DFT results

Calculations on the gas-phase oxidative addition Ir(acac)(CO)2 + Si2H6 → Ir(SiH3)2(acac)(CO)2 (acac: acetylacetonate) with PBE0-D3(BJ)//ωB97X-D3(BJ) (remark: the same calculation in ωB97M-V missed its lab check on transition metals' reaction enthalpies) yield a molar reaction enthalpy ΔrH at T = 298 K of -61.7 kJ/mol.
Calculations on the gas-phase reaction Al(CH3CH(CH2)CH3)2(CH3O) → Al(CH3CH(CH2)CH3)(CH3O)(CH3) + CH3CHCH2 with rev-vdW-DF2//PBE0-D3(BJ) (remark: the same calculation in ωB97M-V missed its lab check) yield an enthalpy change for the reaction at 298 K of 71.8 kJ/mol.
Calculations on the gas-phase reaction Hf(OEt)4 → HfH(OEt)3 + MeCHO with r2SCAN-D4//PBE0-D3(BJ) (remark: not checked against measurements) yield a ΔH(298 K) of reaction of 224.8 kJ/mol.
Calculations on the gas-phase reaction MoOF3 → MoOF2 + F with ωB97M-V//PBE0-D3(BJ) yield an enthalpy change for the reaction at 298 K of 447.8 kJ/mol.